r2SCAN+rVV10 run on LiBa2GaS4 [P21/m] finished: ρ = 4.03 g/cm³, energy above the convex hull of competing phases = -8 meV atom⁻¹, E_coh = 4.53 eV per atom
r2SCAN run on CsMgF3 [Pm-3m] finished: ρ = 4.82 g/cm³, energy above the convex hull of competing phases = 48 meV atom⁻¹, E_coh = 4.46 eV per atom
r2SCAN run on Zr3Pt4Ge4 [Immm] finished: ρ = 11.80 g/cm³, E_coh = 5.90 eV per atom, DOS(E_F) = 0.126 per eV per atom
r2SCAN+D4 run on WTeSe [R3m] finished: ρ = 9.30 g/cm³, energy above the convex hull of competing phases = 48 meV atom⁻¹
r2SCAN+D4 run on (As2I4)(NH3) [P1] finished: ρ = 4.02 g/cm³, energy above the convex hull of competing phases = 80 meV atom⁻¹
r2SCAN run on LaSbSe [P4/nmm] finished: ρ = 6.65 g/cm³, energy above the convex hull of competing phases = -106 meV atom⁻¹, E_coh = 4.76 eV per atom, DOS(E_F) = 0.09 per eV per atom
r2SCAN+rVV10 run on Bi3Se4Br [P21/m] finished: ρ = 7.19 g/cm³, energy above the convex hull of competing phases = 17 meV atom⁻¹, E_coh = 2.99 eV per atom
r2SCAN+U run on LiNiSi2O6 [C2/c] finished: ρ = 3.67 g/cm³, energy above the convex hull of competing phases = 63 meV atom⁻¹
r2SCAN run on NbMn2H7 [Cc] finished: ρ = 4.40 g/cm³, energy above the convex hull of competing phases = 103 meV atom⁻¹, E_coh = 2.93 eV per atom, DOS(E_F) = 0.06 per eV per atom
r2SCAN+U run on Li2FeF4 [C2/m] finished: ρ = 3.24 g/cm³, energy above the convex hull of competing phases = 106 meV atom⁻¹
r2SCAN+rVV10 run on Cd2SnSe4 [P1] finished: ρ = 5.50 g/cm³, energy above the convex hull of competing phases = 37 meV atom⁻¹, E_coh = 2.99 eV per atom
r2SCAN run on Y3Fe4Ni2Ge3Si3 [Imm2] finished: ρ = 6.34 g/cm³, energy above the convex hull of competing phases = 44 meV atom⁻¹, DOS(E_F) = 0.51 per eV per atom